ZnO was studied in r²SCAN, where its lattice constant a equals 3.235 Å and its lattice parameter c equals 5.212 Å. Experimentally, it has a = 3.25, c = 5.21 Å (wurtzite, 300 K).

Au replacing Ru in Ta3Ru [No. 123] (1 of 8 replaced) was studied in GGA-PBEsol, where its lattice constant a equals 3.206 Å, its lattice parameter c equals 6.460 Å, its average distance from the dopant site to its 8 nearest neighbors equals 2.792 Å and its atomic volume change ΔΩ/Ω_0 equals 0.794 %.

Within GGA-PBEsol, the (110) surface of Ti4WCo3 [P4/mmm] (6.4 Å film) is found to have a DOS within ~0.2 eV of E_F of 1.082 states/eV per atom.

the YNi4Sn6 (001) surface [No. 121] (d_slab = 9.3 Å) was studied in DFT-LDA, where its vacuum work function equals 4.53 eV.

the RbNa2Bi (110) surface [No. 225] (d_slab = 11.3 Å) was studied in r²SCAN, where its surface energy equals 0.28 J/m^2.

the ScZrTiAl (100) surface [No. 129] (d_slab = 4.2 Å) was studied in GGA-PBEsol, where its vacuum work function equals 3.44 eV.

Within GGA-PBEsol, Ba3Zn4Ga2 [No. 12] is found to have a formation enthalpy of -0.24 eV/atom.

The (100) surface of Cs2SnCl4Br2 [I4/mmm] (11.3 Å film) was studied in r²SCAN, where its CBM depth below vacuum equals 4.50 eV.

Within HSE, In replacing Sn in Cd2HfSnO6 [No. 146] (1 of 4 replaced) (remark: doubtful: it includes the strain energy of another functional's geometry) is found to have an energy of substitution of 3.22 eV.

A neutral Ti-site vacancy in Y2TiNbSi2 [No. 115] (vs. pure elements, 24 atoms/cell) was studied in HSE (remark: doubtful: it includes the strain energy of another functional's geometry), where its defect formation enthalpy ΔH_f equals 3.18 eV.

Within r²SCAN, BaSrUCoO6 [F-43m] (remark: doubtful) is found to have a DOS within ~0.4 eV of E_F of 0.475 states/eV per atom and a spin polarization P close to the Fermi level of -70.44 %.

Within HSE, the Ir4Zn5 (110) surface [No. 139] (d_slab = 11.2 Å) is found to have a calculated energy gap of 0.00 eV.

Within BEEF-vdW, a film with its surfaces parallel to the (001) planes of Mn3Co2 (~9 Å thick ({11-21} of the parent hexagonal lattice)) (remark: doubtful) is found to have a total magnetic moment per atom of 0.84 Bohr magnetons per atom.

Within r2SCAN+SOC, a neutral Se vacancy (site 2 of 3) in La8Ge3Se5 [R-3m] (32-atom cell) is found to have a DOS within ~0.4 eV of E_F of 0.367 states/eV per atom.

Within MACE-MPA-0+D3(BJ) (machine-learned potential), Mg2Al2Se3Te2 [P-3m1] is found to have a cell volume per atom of 25.8 A^3/atom.

RhMn2NiSe8 [No. 12] was studied in HSE (remark: not the ground state; doubtful: it includes the strain energy of another functional's geometry), where its ΔH_mix relative to RhNi3Se8 (P-3m1) and RhMn3Se8 (P-3m1) equals 14.13 meV/atom.

the MgLaCu2 (10-10) surface [No. 194] (d_slab = 11.9 Å) was studied in GGA-PBEsol, where its DOS within ~0.2 eV of E_F equals 0.878 states/eV per atom.

A neutral Zn-site vacancy in Zr2MnZn [No. 123] (32-atom supercell) was studied in MS-PBEl, where its DOS within ~0.4 eV of E_F equals 0.775 states/eV per atom.

Within r²SCAN, neutral Rh on the Pd site in RhPdCuAl [No. 216] (32-atom supercell) is found to have a DOS within ~0.4 eV of E_F of 0.455 states/eV per atom.

A neutral Te-site vacancy in Cs2TeCl4I2 [No. 139] (36-atom supercell) was studied in GGA-PBEsol, where its total magnetization of the cell equals 4 Bohr magnetons and its highest spin magnetic moment among all atomic sites equals 0.707 Bohr magnetons.

Within GGA-PBEsol, a film with its surfaces parallel to the (110) planes of ordered Hf0.5Zr0.5Ag (film thickness ~7 Å) is found to have a lattice constant a of 4.841 Å, a b-axis lattice constant of 6.519 Å, a mean nearest-neighbour distance of 2.824 Å and a height difference Δz between the highest and lowest atoms of 4.930 Å.

Within HISS, ordered Hf0.8Zr0.2Co [No. 123] is found to have a calculated energy gap of 0.00 eV.

Within r2SCAN+rVV10, Na2CoSnO4 [No. 10] is found to have a highest spin magnetic moment among all atomic sites of 2.631 Bohr magnetons.

Within PET-MAD-S 1.6 (machine-learned potential), neutral Sn on the Ge site (site 5 of 5) in ordered Sn0.1Si0.4Ge0.5 [No. 44] (vs. pure elements, 30 atoms/cell) is found to have a defect formation enthalpy ΔH_f of 0.33 eV.

Within r²SCAN, the ordered Hf0.5Zr0.5Ga (001) surface [No. 119] (d_slab = 10.1 Å) is found to have a surface energy of 1.57 J/m^2.

ordered Ge1.5Si1.5N4 [No. 9] was studied in GGA-PBEsol, where its average electron effective mass equals 0.38 m₀.

Within r²SCAN, a film with its surfaces parallel to the (101) planes of Sc5Pd4Al (thickness ≈ 10 Å, indexed as {510} in the underlying cubic cell, Rh substituted for the outermost Pd) is found to have a DOS within ~0.2 eV of E_F of 0.716 states/eV per atom.

GeSi2N4 [No. 11] was studied in PBEsol+D3, where its formation enthalpy equals -1.03 eV/atom.

Within r²SCAN, the (010) surface of Pd4AuSn [C2/m] (7.9 Å film) is found to have a DOS within ~0.2 eV of E_F of 0.482 states/eV per atom.

Ca6S2OCl6 [No. 162] was studied in HSE06+D3, where its calculated energy gap equals 5.14 eV.

Fe14CoPt [No. 221] was studied in N12, where its DOS within ~0.4 eV of E_F equals 0.802 states/eV per atom, its spin polarization P close to the Fermi level equals -13.72 % and its highest spin magnetic moment among all atomic sites equals 2.562 Bohr magnetons.

Within HSE, Cs2AgNbS4 [No. 70] is found to have a calculated energy gap of 3.22 eV.